crystal, space group, case, method, remark, result
monoclinic hafnium dioxide, #14, sodium interstitial defect (Na_i), HSE, further charges may be stable, transition level above valence band (+1/0) 5.38 eV; transition level below conduction band (+1/0) 0.33 eV
KBePO4, Pna21, "O vacancy, site 4a at 0.01 0.59 0.01", r²SCAN with HSE06 band edges, "further charges may be stable; From another starting structure this defect rearranged the whole cell, so a lower form exists, its energies are upper limits, and its levels may be wrong", transition level above valence band (+2/+1) 1.74 eV; transition level below conduction band (+2/+1) 5.46 eV; transition level above valence band (+1/0) 2.83 eV; transition level below conduction band (+1/0) 4.38 eV
yttrium orthoscandate (YScO3), #73, "missing oxygen atom (v_O), 16f (0.12, 0.11, 0.16)", DD-RSH-CAM, further charges may be stable, transition level above valence band (+2/+1) 4.26 eV; transition level below conduction band (+2/+1) 2.68 eV; transition level above valence band (+1/0) 5.20 eV; transition level below conduction band (+1/0) 1.74 eV; transition level above valence band (0/-1) 6.29 eV; transition level below conduction band (0/-1) 0.65 eV
Ge8Se7S, P-1, "Gd substitutional on Ge, atomic position 2i: 0.33, 0.73, 0.63", HSE, 4f levels left out, transition level above valence band (+1/0) 1.42 eV; transition level below conduction band (+1/0) 0.01 eV
Na5Nd4Si4O16F, #82, sulfur on the fluorine site (S_F), HSE, further charges may be stable; 4f levels left out, transition level above valence band (+3/+1) 1.55 eV; transition level below conduction band (+3/+1) 4.77 eV; transition level above valence band (+1/-1) 2.41 eV; transition level below conduction band (+1/-1) 3.91 eV
α-BaZn2As2, #62, praseodymium on the barium site (Pr_Ba), HSE, further charges may be stable; 4f levels left out, transition level above valence band (+1/0) 0.78 eV; transition level below conduction band (+1/0) 0.00 eV
Ge2ON2, #36, fluorine on the oxygen site (F_O), r²SCAN with HSE06 band edges, -, transition level above valence band (+1/-1) 3.04 eV; transition level below conduction band (+1/-1) 1.39 eV
CuInSeS, #9, fluorine on the selenium site (F_Se), r²SCAN with HSE06 band edges, -, transition level above valence band (+1/0) 0.99 eV; transition level below conduction band (+1/0) 0.01 eV
CsErCdTe3, #63, "nitrogen on the tellurium site (N_Te), 8f (0, 0.38, 0.54)", DD-RSH-CAM, 4f levels left out, transition level above valence band (+1/-1) 0.63 eV; transition level below conduction band (+1/-1) 1.92 eV
LiBaAs, #187, missing barium atom (v_Ba), r²SCAN+rVV10 with HSE06 band edges, further charges may be stable, transition level above valence band (+2/-2) 0.11 eV; transition level below conduction band (+2/-2) 1.11 eV
Cu2CdGeTeS3, Cm, Al on Ge's site, r²SCAN with HSE06 band edges, -, transition level above valence band (0/-1) 0.05 eV; transition level below conduction band (0/-1) 1.15 eV
strontium selenite (SrSeO3), #11, "missing oxygen atom (v_O), 2e Wyckoff site, (x, y, z) = (0.83, 0.25, 0.89)", r²SCAN with HSE06 band edges, further charges may be stable, transition level above valence band (+2/+1) 1.45 eV; transition level below conduction band (+2/+1) 3.70 eV; transition level above valence band (+1/0) 1.96 eV; transition level below conduction band (+1/0) 3.19 eV